Calculated properties

Calculations on a substitutional vanadium impurity at the Ga site in GaAs (charge -1, spin 3/2, about C3v symmetry, nucleus: As with 3 Ga at 2.42 to 2.44 Å and 1 V at 2.51 Å, 2.51 Å from the atom with the most spin, mean of 3 alike) with HSE06 hybrid DFT (remark: the isotropic part lacks core polarization; in a test radical the isotropic part was over 25% off the all-electron value) yield an isotropic part of the ⁷⁵As hyperfine interaction of -45.4 MHz and a ⁷⁵As anisotropic HFCC (A∥ − A$_{iso}$)/2 of -2.74 MHz.
Calculations on As on Ge's site next to a vacancy of Ge in rutile GeO2 [P42/mnm] (charge -2, spin 1/2, about C1 symmetry, nucleus: As with 6 O at 1.71 to 1.93 Å, part of the defect, 4.41 Å from the atom with the most spin) with PBEsol on HSE06 geometries (remark: the isotropic part lacks core polarization; in a test radical the isotropic part was over 25% off the all-electron value) yield an isotropic part of the ⁷⁵As hyperfine interaction of -3.46 MHz and a ⁷⁵As anisotropic HFCC (A∥ − A$_{iso}$)/2 of 0.13 MHz.
With HSE06 hybrid DFT, we obtain for the complex formed by a substitutional As impurity at the Si site and a substitutional Ga impurity at the Si site in α-quartz SiO$_{2}$ (charge +1, spin 1/2, about C1 symmetry, nucleus: As with 4 O at 1.65 to 1.68 Å, part of the defect, 4.39 Å from the atom with the most spin) (remark: HSE06, which gave the structure, may spread the hole too far; the isotropic part lacks core polarization; in a test radical the isotropic part was over 25% off the all-electron value) an isotropic part of the ⁷⁵As hyperfine interaction of -1.99 MHz and a ⁷⁵As anisotropic HFCC (A∥ − A$_{iso}$)/2 of 0.15 MHz.